We ran PET-MAD-S 1.6 (machine-learned potential) on Y2AuCu (P4/mmm) and found that its K<sub>0</sub> is 78 GPa.
We ran GGA-PBEsol on GeHgS<sub>2</sub> (P-3m1) and found that its K<sub>0</sub> is 31 GPa.